Task: estimate the AM05 result for Ni2 Ti1 in #71 (keeping the VNi$_{2}$ lattice).
Answer: near-Fermi-level density of states (DOS, window half-width ≈ 0.2 eV) 0.725 states/eV per atom and average Fermi velocity 3.640 10⁵ m/s

Task: estimate the MS2 result for D019 V3Sn in P63/mmc.
Answer: near-Fermi-level density of states (DOS, window half-width ≈ 0.2 eV) 1.113 states/eV per atom

Q: What does hybrid DFT (HSE06) give for Pb3 Si3 Sn2 in #38 (remark: doubtful: the k-mesh, or the interpolation on it, may be too coarse)?
A: The near-Fermi-level density of states (DOS, window half-width ≈ 0.2 eV) is 0.085 states/eV per atom.

Q: What does DFT-LDA give for a sheet of TaMoS2Se2 (+1% uniaxial strain along a shortest lattice vector)?
A: The near-Fermi-level density of states (DOS, window half-width ≈ 0.2 eV) is 0.534 states/eV per atom.

Q: What does hybrid DFT (HSE06) give for Bi1 Lu5 Te4 in #71?
A: The near-Fermi-level density of states (DOS, window half-width ≈ 0.2 eV) is 0.426 states/eV per atom.

Q: What does rMS-RPBEl give for Cu2 Ni1 Sn1 in #123?
A: The near-Fermi-level density of states (DOS, window half-width ≈ 0.2 eV) is 0.435 states/eV per atom and the average Fermi velocity is 7.151 10⁵ m/s.

Q: What does DFT (r2SCAN) give for Mo2 Si2 V1 in #127 (keeping the Ti$_{2}$VSi$_{2}$ lattice)?
A: The near-Fermi-level density of states (DOS, window half-width ≈ 0.2 eV) is 0.799 states/eV per atom.

Q: What does optB88-vdW give for HfZr2O in C2 (at 3 GPa)?
A: The near-Fermi-level density of states (DOS, window half-width ≈ 0.2 eV) is 0.660 states/eV per atom.

Task: estimate the DFT-LDA result for VNbCN in C2/m (at 6 GPa).
Answer: near-Fermi-level density of states (DOS, window half-width ≈ 0.2 eV) 0.389 states/eV per atom

Task: estimate the SCAN result for Zr$_{2}$InN MAX phase.
Answer: near-Fermi-level density of states (DOS, window half-width ≈ 0.2 eV) 0.393 states/eV per atom

Task: estimate the hybrid DFT (HSE06) result for Au2 In1 Sb1 in #123.
Answer: near-Fermi-level density of states (DOS, window half-width ≈ 0.2 eV) 0.329 states/eV per atom and average Fermi velocity 12.14 10⁵ m/s

Q: What does DFT (PBEsol) give for Co1 Ge2 Ni3 Si2 in #38?
A: The near-Fermi-level density of states (DOS, window half-width ≈ 0.2 eV) is 0.213 states/eV per atom.

Q: What does hybrid DFT (HSE06) give for Fe4 Hf1 Zr1 in #216 (+2% [001] uniaxial strain)?
A: The near-Fermi-level density of states (DOS, window half-width ≈ 0.2 eV) is 0.371 states/eV per atom, the spin polarization around the Fermi energy is 22.05 % and the maximum local spin moment is 2.773 Bohr magnetons.

Q: What does DFT (r2SCAN) give for Hf3 Si2 in #127?
A: The near-Fermi-level density of states (DOS, window half-width ≈ 0.2 eV) is 0.631 states/eV per atom, the shear modulus (VRH average) is 105.8 GPa, the Hill Young's modulus E$_{H}$ is 256.8 GPa, the elastic constant C$_{11}$ is 315.9 GPa, the elastic constant C$_{12}$ is 60.47 GPa and the elastic constant C$_{13}$ is 98.23 GPa.

Task: estimate the rev-vdW-DF2 result for MnCo in Cmmm (remark: not the ground state).
Answer: near-Fermi-level density of states (DOS, window half-width ≈ 0.2 eV) 1.673 states/eV per atom, spin polarization around the Fermi energy 3.21 % and maximum local spin moment 0.536 Bohr magnetons

Q: What does r²SCAN+D3(BJ) give for Ge2 Pt2 Zn1 in #164 (at 4 GPa)?
A: The near-Fermi-level density of states (DOS, window half-width ≈ 0.2 eV) is 0.374 states/eV per atom.